Simulation summary

rev-vdW-DF2 run on SeI₂ (P4₂/mnm) finished: single-crystal elastic constant C44 = -0.67 GPa
DFT (PBE) run on Ge5SiN8 (R-3m), +3% biaxial strain in the (0001) plane finished: volume = 10 A^3/atom
r²SCAN+D3(BJ) run on PHF₂ (P2₁2₁2₁), -1% (001) biaxial strain (remark: doubtful) finished: effective mass of electrons = 0.75 m_0
MACE-MPA-0 (machine-learned potential) run on ScBa₂Cu₃O₇ (Pmmm) (remark: without LO-TO splitting) finished: highest Γ-point phonon frequency = 617 cm⁻¹